DFT results

According to r2SCAN+U, TiMn₂O₅ (Cc, #9) (remark: not an altermagnet) has a transport spin polarization for the optimal current direction of 0.00 %, a maximum altermagnetic spin splitting of 0.00 eV and a mean altermagnetic band splitting of 0.000 eV.
According to r2SCAN+rVV10, orthorhombic SnCu₃S₄ has an E_f of -0.43 eV atom⁻¹.
At the PET-MAD, harmonic, on a structure that the potential relaxed and DFT didn't level, Y₂Ca₃Sb₄ (P4₁2₁2, #92) shows a MLIP-predicted lowest ω_opt(Γ) (< 0 if imaginary) of 29 cm^-1, a highest Γ-point phonon frequency without LO-TO splitting (machine-learning potential) of 220 cm^-1, a MLIP-predicted frequency of the softest cell-doubling mode (negative for an unstable mode) of 24 cm^-1, a largest imaginary phonon frequency from a machine-learning potential (given as negative, 0 if none) of 0 cm^-1, a maximum phonon frequency (machine-learning potential) of 226 cm^-1 and a MLIP-predicted mean phonon wavenumber of 123 cm^-1.
At the r2SCAN+U level, NiO₂ (Pnnm, #58) shows a crystallographic density Dx of 5.46 g/cm³.
According to the RPA on formation and cohesion (on r2SCAN's orbitals), Ruddlesden-Popper TiSr₂O₄ (I4/mmm, #139) has an E_coh (RPA) of 5.82 eV atom⁻¹.
According to r2SCAN meta-GGA, BeNaSb (P4/nmm, #129) has a magnetic moment per atom of 0.00 μB per atom.
According to r2SCAN+U, V₄MnO₅ (C2/m, #12) has a bulk modulus of 178 GPa.
At the HSE06 hybrid DFT level, Sc₂Mn₂O₇ (Fd-3m, #227) shows a largest atomic magnetic moment of 2.63 μ_B, a saturation magnetisation μ_0M_s of 0.64 T and a magnetic energy difference ΔE = E_other − EFM (lowest-energy other order) of 6 meV per magnetic atom.
At the r2SCAN+U level, W₃NbO₈ (Pmmm, #47) shows an E_f of -2.19 eV atom⁻¹.
At the r2SCAN meta-GGA level, VPaN₃ (Pnma, #62) shows a largest atomic magnetic moment of 0.47 μ_B, a saturation magnetisation μ_0M_s of 0.00 T, an abs(P(EF)) of 0.00 % and a magnetic energy difference ΔE = E_other − EFM (lowest-energy other order) of -8.5 meV per magnetic atom.
According to r2SCAN meta-GGA, Sc20Mn3Ni4 (Amm2) has a calculated energy band gap of 0.00 eV.
According to r2SCAN meta-GGA, RuB₃ (P2₁/m, #11) has an E_f of -0.18 eV atom⁻¹.